Calculated properties

With BEEF-vdW, we obtain for CoCd₂ in No. 70 (remark: doubtful: it includes the strain energy of another functional's geometry) a formation energy from the elements of 0.19 eV atom⁻¹. With DFT-HSE06, we obtain for Ag2FeSnS4 in Fmm2 a net magnetic moment μ of 0.00 μ_B/atom. With DFT (LDA), we obtain for Ca₄BiSe₂Cl in No. 139 a bulk elastic modulus of 48 GPa. Calculations on Rb2CrCl2Br2 in I4/mmm (spins alternating (001) planes) with MVS yield a computed electronic band gap of 0.00 eV. With OFR2, we obtain for Mn3AlB4 in Pmmm a computed electronic band gap of 0.00 eV. Calculations on In₃BP₄ in No. 38 with DFT-r2SCAN yield a harmonic mean of the directional hole effective masses of 0.137 mₑ. Calculations on C4H8N12O6 in P21/c with rVV10 yield a formation energy from the elements of -0.12 eV atom⁻¹. Calculations on SrCaRu₂O₆ in No. 12 with SevenNet-0 (machine-learned potential) (remark: without LO-TO splitting) yield a highest-frequency Γ mode without LO–TO splitting of 529 1/cm.